amorphous SiO2 with 4.1 OH per nm², reaction [C2H3O2]* + Mo(CO)6 → [C2H3O2]Mo(CO)5* + CO at a full inhibitor layer of acetic acid (bound by AcOH + OH* → C2H3O2* + H2O; 3.4 per nm²), 1.45 nm² cell, gas at 10 Pa / transition-state theory on ωB97M-V//r²SCAN+rVV10 (remark: not checked against measurements; from a constrained structure, not a true saddle; one patch of a glass that a learned potential made; the slab has a lower form; with estimated vibrations) / Arrhenius activation energy of the reaction from the adsorbed state at 250 °C: 1.42 eV / common logarithm of the forward reaction rate coefficient (per second, from the adsorbed state) at 250 °C: -1.2 / decadic logarithm of the reverse reaction rate constant, k in s⁻¹, at 250 °C: 6.1 / log10 γ (γ = reaction probability per collision) at 250 °C: -11.5